crystal	space group	functional	calculated band gap [eV]
WCo2B4	Immm	r2SCAN	0.0